dissociation of adsorbed CHCHC(O)CHCHC into adsorbed CCHCHC(O)CHC and H on Mo(110) by harmonic transition-state theory on optB88-vdW//rev-vdW-DF2 (remark: the same calculation in rev-vdW-DF2 missed its lab check on barriers) => log10 of the forward rate coefficient in s⁻¹ at 200 °C 6.3, log10 of the forward rate coefficient in s⁻¹ at 300 °C 7.6, log10 of the forward rate coefficient in s⁻¹ at 400 °C 8.4, log10 of the backward rate constant in site⁻¹ s⁻¹ at 300 °C and unit coverages 5.0
amorphous oxide with a metal composition of In:Ga:Zn = 2:2:1, O atom (bonded to 2 In and 1 Zn; 3.65 Å from the defect) at interstitial H (charge -1; as a hydroxyl; nearest metals Zn at 2.5 Å, In at 2.7 Å, In at 2.8 Å, Ga at 2.9 Å and Zn at 2.9 Å) by LAK on r²SCAN geometries (remark: such values missed their lab check; a learned potential made the glass; it may ionize in a larger cell; metals trap two of the electrons, and in HSE06 such forms are almost never as stable as charge +1; includes a lasting rearrangement of the glass) => ¹⁷O quadrupole coupling constant (C_Q) 4.28 MHz
added oxygen atom in amorphous Ta50N32O18, one cell, deepest site, neighbors: Ta (2.00 Å), Ta (2.09 Å), Ta (2.11 Å), Ta (2.17 Å), ZPE excluded by DFT (r2SCAN) (remark: not checked against measurements; a learned potential made the glass) => solution energy per atom at the energetically most favourable site, relative to spin-triplet O2(g) -4.41 eV
polar orthorhombic HfO2 (Pca21) with clustered Ce dopants on 12.5% of the cation sites, zero stress, Hf28Ce4O64 supercell, homogeneous switching with the polar and spacer layers exchanging roles by DFT (PBEsol) (remark: the same calculation in r2SCAN+rVV10 missed its lab check; another path to the same state is lower; real films switch at far lower fields) => ideal coercive field from the steepest point of the switching energy profile, forward 13.7 MV/cm, intrinsic Ec from the steepest slope of the path (backward) 12.7 MV/cm
CuAl2-type AgIn2 by RPBE => a 7.107 Å, cell length c 5.8153 Å; vs lab value: a = 6.87, c = 5.6 Å (γ, CuAl2 type (C16))
corundum (Al2O3), Zr(Al) center, charge 0, spin 1/2, about C1 symmetry, nucleus: Zr with 6 O at 1.99 to 2.19 Å, part of the defect and with the most spin by hybrid DFT (HSE06) (remark: hardly checked against measurements for such a metal; much of the isotropic part may be the PAW potential's error; the isotropic part is numerically unsure by about 3 MHz; the orbital term is left out, and may be large; the isotropic part lacks core polarization) => smallest-magnitude principal value of the ⁹¹Zr hyperfine tensor 98.6 MHz, A(⁹¹Zr) principal value (middle in magnitude) 115 MHz, zirconium-91 principal hyperfine coupling (largest in magnitude) 190 MHz
TaF3 adsorbed on N-terminated ε-TaN(10-11) by detailed balance with unit sticking on RPBE//rev-vdW-DF2 (remark: the same calculation in rev-vdW-DF2 missed its lab check on binding energies) => log10 of the desorption rate constant in s⁻¹ at 200 °C -21.0, log10 of the desorption rate constant in s⁻¹ at 300 °C -14.3, log10 of the desorption rate constant in s⁻¹ at 400 °C -9.6
polar orthorhombic (Pca21) HfO2 with Sr on 3.12% of the cation sites and compensating vacancies on 1.56% of the O sites, Hf31SrO63 SQS (one configuration), (111) film, in-plane strain -2% biaxial, single domain, long axis labelled 1, polarization axis labelled 3 with its sense taken from the fluorite parent by r²SCAN+rVV10 (remark: not checked against measurements) => effective d33 of a film clamped by its substrate, along the film normal -3.32 pm/V